HSE gives ScCsBr₄ [Pnma, orthorhombic] a calculated band gap of 5.34 eV.
r²SCAN+rVV10 gives the (210) surface of antiperovskite Ba3SnO [Pm-3m] a work function of 2.42 eV.
optB86b-vdW gives Pd₃Se₄ [Fd3̄m, cubic] a formation energy of -0.27 eV/atom.
strained cells' levels (r²SCAN, without spin-orbit coupling) gives CuAsTe [C2/c, monoclinic] (temperature: 600, bands: hse06, carriers: electrons, doping: 19) an electrons' deformation potential of 2.2 eV.
r²SCAN gives an AuZn₂AgO₄(101) slab [C2/m, monoclinic] (remark: may be polar) a surface energy of 0.89 J/m2.
r²SCAN gives Al₂CaGeO₆ [P2₁/c, monoclinic] a density-of-states mass of the electrons of 0.43 mₑ, a density-of-states mass of the holes of 6.27 mₑ, an electrons' least distance to the next band, among the states near their edge of 1.65 eV, an electron mass in the lightest direction of 0.40 mₑ, an electron mass in the heaviest direction of 0.48 mₑ and a distance from the electrons' edge to the other spin's of 0.00 eV.
r²SCAN+rVV10 predicts that Be₂SrB [C2/m, monoclinic] has a formation energy of 0.12 eV/atom.
phonons alone in r²SCAN, at 300 K predicts that VTiC₂ [R3̄m, rhombohedral] (spin-orbit: if heavy) has a phonon-limited resistivity at 300 K of 27.63 μΩ cm and a mean free path of electrons at 300 K in r2SCAN, with any correction for spin-orbit coupling of 4.1 nm.
HSE gives Ba₂AsF [R3̄m, rhombohedral] a calculated band gap of 1.68 eV.
r²SCAN gives an AlCdGe₃Si₃AsS(112̄6) slab [R3m, rhombohedral] a surface energy of 1.05 J/m2.
HSE06+D3 gives SnONH [C2/m] a calculated band gap of 3.29 eV.
r²SCAN+D4 gives Lu₃C₂ [P3̄m1, trigonal] (remark: the magnetic order is undecided) a largest atomic moment of 0.07 μB, a magnetisation of 0.12 T and a size of the spin polarisation at Fermi level of 40 %.
r²SCAN+U predicts that PdNiZnO₄ [P4₁22, tetragonal] has a volume of 10.8 Å³/atom.
r²SCAN gives Mg2Pt3O8 [R-3m] a net magnetic moment of 0.00 μB/atom.
r²SCAN gives La₃NaO₄ [Pm3̄m, cubic] a formation energy of -2.93 eV/atom.
r²SCAN gives Mo3FeNi2C [Fd-3m] a shear modulus of 115 GPa and a Young's modulus of 298 GPa.
a learned potential, harmonic, on a structure that the potential relaxed and DFT didn't predicts that Sr₂NaC₆S₂ [P3m1, trigonal] has a lowest optical phonon at Γ (negative if imaginary) by a learned potential of 53 cm⁻¹, a highest phonon at Γ without the LO shift by a learned potential of 1435 cm⁻¹, a lowest phonon among the waves that double the cell (negative if imaginary) by a learned potential of 16 cm⁻¹, a most imaginary phonon (negative, or 0 if there is none) by a learned potential of 0 cm⁻¹, a top of the phonon spectrum by a learned potential of 1505 cm⁻¹ and a mean phonon frequency by a learned potential of 548 cm⁻¹.
r²SCAN+rVV10 gives Sn₂SbTe₂ [R3̄m, rhombohedral] a formation energy of -0.20 eV/atom.
GGA-PBEsol gives a Cr₃N(112̄1) slab [P6₃22, hexagonal] (spin polarisation off) a work function of 4.81 eV.
r²SCAN predicts that PbTl₄Hg₃ [Im3̄m, cubic] has a formation energy of -0.01 eV/atom.
r²SCAN gives Be₃₈Pt₉HfLu₂Li₄ [Imm2, orthorhombic] a volume of 10.0 Å³/atom.
r²SCAN predicts that La₅Sr₄C₁₈ [P4/mmm, tetragonal] has a bulk modulus of 76 GPa.
r²SCAN predicts that V₃B₂ [P4/mbm, tetragonal] has a bulk modulus of 270 GPa.
G₀W₀@r²SCAN gives Cu3Sb [Fm-3m] a lifetime of electrons at 2 eV by G0W0 of 12.4 fs, an inelastic mean free path of electrons at 2 eV by G0W0 of 13.5 nm, an inelastic mean free path of electrons at 5 eV by G0W0 of 3.5 nm, a lifetime of holes at 2 eV by G0W0 of 16.2 fs and an inelastic mean free path of holes at 2 eV by G0W0 of 10.0 nm.